First-principles data

diamond cubic Si, As interstitial, charge +1, atom: As with 5 Si at 2.23 to 2.86 Å, part of the defect; r²SCAN ΔSCF (remark: such values missed their lab check; one k-point can split like atoms by about 0.3 eV); As 3d core-level binding energy shift relative to substitutional As on the Si site in charge state +1 -1.12 eV; As 3d initial-state CLS vs. As_Si (q = +1) -1.03 eV; final-state screening term in ΔEB(As 3d) relative to As_Si(q = +1) -0.09 eV
zinc-blende GaAs, Ru dopant on a Ga site, charge +1, atom: As with 1 Ru at 2.37 Å and 3 Ga at 2.50 Å, 2.4 Å from the defect; r²SCAN ΔSCF (remark: such values missed their lab check; one k-point can split like atoms by about 0.3 eV); As 3d core-level binding energy shift from the defect-free crystal 0.32 eV; initial-state contribution to the As 3d core-level shift relative to the perfect crystal 0.47 eV; screening contribution to the As 3d binding-energy shift with respect to the pristine crystal -0.15 eV
As-terminated GaAs(001) capped with Al2O3, As atom (bonded to 1 Al at 2.41 Å and 2 Ga at 2.42 to 2.43 Å; 0.7 Å into the GaAs from the interface) in a stack; PBEsol ΔSCF on HSE06 geometries (remark: atoms' shifts narrowly missed their lab check; one small model of the interface); arsenic 3d binding energy minus its average over the interior of the GaAs -0.54 eV; initial-state contribution to the As 3d core-level shift relative to the mean line inside the GaAs -0.67 eV; As 3d final-state shift vs. the mean BE inside the GaAs layer 0.13 eV
wurtzite GaN (space group P63mc), As on N's site next to F on N's site, charge +2, atom: As with 4 Ga at 2.23 to 2.28 Å, part of the defect; r²SCAN ΔSCF (remark: such values missed their lab check); As 3d core-level binding energy shift relative to substitutional As on the Ga site in charge state +2 -4.11 eV; As 3d initial-state CLS vs. As_Ga (q = +2) -4.17 eV; final-state screening term in ΔEB(As 3d) relative to As_Ga(q = +2) 0.06 eV